Computed values

With r2SCAN, we obtain for Re transport along the coincidence interface of Mo(110) with TiN(111), Ti-terminated (matched at 14:13 surface cells, rotated by 0.8°, TiN strained by 0.2% and -2.7%) (remark: this method missed its lab check; an idealized interface) a migration barrier of the pair of substitutional Re and a vacancy on Mo sites (along [-111]) of 1.53 eV and a migration barrier of the pair of substitutional Re and a vacancy on Mo sites (along [1-12]) of 1.53 eV.